With PET-OMAD-S (machine-learned potential), we obtain for InAl2GaAs2Sb2 [Pm] (-1.5% biaxial strain in the (010) plane) a wavenumber of the lowest-lying optical phonon at the Brillouin zone centre (negative if imaginary) of 34.88 cm-1.
With MACE-MPA-0 (machine-learned potential), we obtain for Ti$_{4}$CuAl$_{3}$ [P4/mmm] a bulk modulus of 125 GPa.
With GGA-PBEsol, we obtain for Ga$_{2}$AlP$_{3}$ [C222] an E$_{f}$ of -0.5 eV per atom.
With GGA-PBEsol, we obtain for Sr2Pd2Ag [Immm] a density of electronic states g(E) within roughly 0.2 eV on either side of the Fermi level of 0.336 states/eV per atom, a G$_{H}$ of 24.35 GPa, a Hill-averaged Young's modulus of 64.67 GPa, a Poisson's ratio (Voigt–Reuss–Hill average) of 0.328, an aggregate compressional wave velocity V$_{P}$ of 3.691 km/s and a polycrystalline transverse sound velocity of 1.868 km/s.
With DFT-LDA, we obtain for S [Cmme] a wavenumber of the lowest-lying optical phonon at the Brillouin zone centre (negative if imaginary) of 79.42 cm-1.
Calculations on TiV$_{3}$Mo$_{2}$C$_{3}$ [P3m1] with revTPSS (remark: doubtful: it includes the strain energy of another functional's geometry) yield an E$_{f}$ of -0.5 eV per atom.
With HSE, we obtain for Mg$_{2}$ZnN$_{2}$ [I4/mmm] (+1% uniaxial strain along [100]) a calculated lowest direct bandgap of 1.379 eV.
Calculations on ZrAgGa [P-6m2] with PET-OMAD-S (machine-learned potential) yield an E$_{f}$ of -0.4 eV per atom.
Calculations on Lu$_{4}$Ir$_{2}$AgAuC$_{2}$ [I4/mmm] with HSE yield a density of electronic states g(E) within roughly 0.2 eV on either side of the Fermi level of 0.203 states/eV per atom.
Calculations on CuAg [Fd-3m] (on the lattice of PdAg) with GGA-PBEsol yield a calculated band gap of 0.0 eV.
With r2SCAN+D3(BJ), we obtain for InSiTe$_{3}$ [P-31m] (+0.8% biaxial strain in the (0001) plane) a mean atomic volume of 32 Å³/atom.
Calculations on Ca$_{10}$CuAg [I4/mmm] (-2.4% biaxial strain in the (110) plane) with GGA-PBEsol yield a wavenumber of the lowest-lying optical phonon at the Brillouin zone centre (negative if imaginary) of 47.57 cm-1.
Calculations on dehydroxylated pyrophyllite (Al2Si4O11) [P-1] with GLLB-SC yield a calculated band gap of 8.4 eV.
With GGA-PBEsol, we obtain for InAsO4 [I41/a] a calculated band gap of 1.5 eV.
Calculations on Ti$_{3}$AsN [P6$_{3}$/mmc] with r²SCAN yield a mean atomic volume of 14 Å³/atom.
With HSE, we obtain for BaSrPt2Ge6 [Amm2] a polycrystalline transverse sound velocity of 2.310 km/s and a Debye characteristic temperature from elastic data of 277.8 K.